PBE run on In2SbBi (P21/m, No. 11), +0.8% biaxial strain in the (001) plane (remark: doubtful) finished: strain energy E_s = 0.521 meV per atom
PET-OMat-S (machine-learned potential) run on theta-aluminum oxide, +1.6% uniaxial strain along [010], other dimensions held finished: strain energy E_s = 2.998 meV per atom, uniaxial stress (+ tensile, − compressive) = 6.093 GPa
MACE-MPA-0 (machine-learned potential) run on Ni6CoMn (P4/mmm, No. 123), +3% shear strain between [100] and [001] finished: strain energy E_s = 4.034 meV per atom, τ_shear = 3.842 GPa
PBE run on LuTiO3Cl (C2/m), +1.6% biaxial strain in the (010) plane, other dimensions held (remark: doubtful) finished: strain energy E_s = 4.136 meV per atom
CHGNet 0.3.0+D3(BJ) (machine-learned potential) run on ZrHf3Si4S4 (I4mm, No. 107), -1.6% biaxial strain in the (100) plane finished: strain energy E_s = 7.270 meV per atom, average of the two in-plane principal stresses (tension taken as positive) = -4.267 GPa
PET-OMat-S (machine-learned potential) run on Ru6MoW (P-6m2, No. 187), +2% biaxial strain in the (0001) plane, other dimensions held finished: strain energy E_s = 22.12 meV per atom, average of the two in-plane principal stresses (tension taken as positive) = 11.43 GPa
PET-OMat-S (machine-learned potential) run on Hf3Zr4N7 (C2/m), +1% biaxial strain in the (100) plane finished: strain energy E_s = 3.059 meV per atom, average of the two in-plane principal stresses (tension taken as positive) = 4.055 GPa
rigid-ion Morse (force field) run on SiGeO4 (Cmmm, No. 65), +1.5% uniaxial strain along [001] finished: strain energy E_s = 2.445 meV per atom, uniaxial stress (+ tensile, − compressive) = 5.853 GPa
PBE+D3(BJ) run on SnPtS4 (P3m1), -1.6% uniaxial strain along [11-20] finished: strain energy E_s = 2.355 meV per atom, uniaxial stress (+ tensile, − compressive) = -2.273 GPa
SevenNet-0 (machine-learned potential) run on Ti2WHfO8 (Pm, No. 6), +1% biaxial strain in the (001) plane finished: strain energy E_s = 1.513 meV per atom, average of the two in-plane principal stresses (tension taken as positive) = 2.105 GPa
PBEsol run on NbScBa2O6 (P4/mmm, No. 123), +3% uniaxial strain along [110], other dimensions held finished: strain energy E_s = 10.39 meV per atom, uniaxial stress (+ tensile, − compressive) = 8.235 GPa
PET-OMat-S (machine-learned potential) run on rock salt lanthanum antimonide (Fm-3m, No. 225), +1.5% biaxial strain in the (001) plane finished: strain energy E_s = 6.014 meV per atom, average of the two in-plane principal stresses (tension taken as positive) = 1.755 GPa
PBE run on SrSnO3 (strontium stannate) (P4/mbm, No. 127), -2.25% biaxial strain in the (001) plane (remark: doubtful) finished: strain energy E_s = 11.62 meV per atom
PET-OMat-S (machine-learned potential) run on SnWO5 (Pmn21), -2.4% uniaxial strain along [001] (remark: doubtful) finished: strain energy E_s = 4.179 meV per atom, uniaxial stress (+ tensile, − compressive) = -3.847 GPa
MACE-MPA-0 (machine-learned potential) run on spinel Ti2CuS4, -2% biaxial strain in the (001) plane finished: strain energy E_s = 5.045 meV per atom, average of the two in-plane principal stresses (tension taken as positive) = -2.374 GPa
PET-OMat-S (machine-learned potential) run on IrTi3Si4 (Pm, No. 6), -2% uniaxial strain along [001] finished: strain energy E_s = 1.994 meV per atom, uniaxial stress (+ tensile, − compressive) = -2.291 GPa
PBE run on WTiLi2O6 (R3, No. 146), -1.5% uniaxial strain along [0001] finished: strain energy E_s = 1.544 meV per atom, uniaxial stress (+ tensile, − compressive) = -2.931 GPa
rev-vdW-DF2 run on Sc2Ge2Te5 (P-3m1, No. 164), -0.5% uniaxial strain along [1-100] finished: strain energy E_s = 0.165 meV per atom, uniaxial stress (+ tensile, − compressive) = -0.330 GPa
MACE-MPA-0 (machine-learned potential) run on Al2InScO6 (R3, No. 146), -2% biaxial strain in the (11-20) plane finished: strain energy E_s = 8.039 meV per atom, average of the two in-plane principal stresses (tension taken as positive) = -6.432 GPa
PBE run on PbBiO2Cl (Cmcm), +4.5% shear strain between [010] and [001] finished: strain energy E_s = 1.292 meV per atom, τ_shear = 0.464 GPa
EAM (force field) run on B11 AgTi, -1.5% uniaxial strain along [100] finished: strain energy E_s = 1.179 meV per atom, uniaxial stress (+ tensile, − compressive) = -1.462 GPa
AM05 run on NbTaN2 (Imm2, No. 44), +1% uniaxial strain along [001] finished: strain energy E_s = 1.710 meV per atom, uniaxial stress (+ tensile, − compressive) = 5.350 GPa
GFN1-xTB (tight binding) run on Sn2GeSi5 (Cm), -2% uniaxial strain along [100] finished: strain energy E_s = 2.417 meV per atom, uniaxial stress (+ tensile, − compressive) = -1.546 GPa
PBE run on CdPb3SeTe3 (Pmmm, No. 47), -3.6% uniaxial strain along [010], other dimensions held (remark: doubtful) finished: strain energy E_s = 16.12 meV per atom